Q: What does one-shot HSE06 on r2SCAN+rVV10 orbitals and geometries give for a freestanding (001)-oriented Hf0.5Zr0.5O2 thin film 4 cation layers thick, cut from the ferroelectric orthorhombic Pca2_1 phase (polar axis c, Hf and Zr in alternate planes, with 2 H2O taken up on each face per 26 Å² cell, faces named by its polarization as cut) (remark: not checked against measurements; the film left that phase as it relaxed, and what it became depends on the search; sensitive to the arrangement of H; the k-mesh can miss a band edge)?
A: The ionization energy (IE) of the surface toward which the polarization points is 5.83 eV, the ionisation energy at the polarisation's negative face is 5.82 eV, the χ (P⁺ surface) is 0.64 eV, the Eea (negatively polarised face) is 0.63 eV and the theoretical energy band gap (counting any surface states) is 5.19 eV.

Task: estimate the HSE06 on r2SCAN+rVV10 geometries result for a free-standing (100) film of 6 cation layers cut from monoclinic (P21/c) ZrO2 (with 1 NH3 taken up on each face per 28 Å² cell) (remark: not checked against measurements; sensitive to the arrangement of H; the k-mesh can miss a band edge).
Answer: average ionization potential of the two surfaces 6.23 eV, electron affinity averaged over both surfaces 1.27 eV and theoretical energy band gap (counting any surface states) 4.96 eV

Q: What does one-shot HSE06 on r2SCAN+rVV10 orbitals and geometries give for a slab model of the antipolar orthorhombic Pbca HfO2 (001) surface (free-standing, 6 cation layers) (indexed on a 10.0 × 5.2 × 5.0 Å cell, bare) (remark: not checked against measurements; the k-mesh can miss a band edge)?
A: The average ionization potential of the two surfaces is 7.84 eV, the electron affinity averaged over both surfaces is 2.62 eV and the theoretical energy band gap (counting any surface states) is 5.22 eV.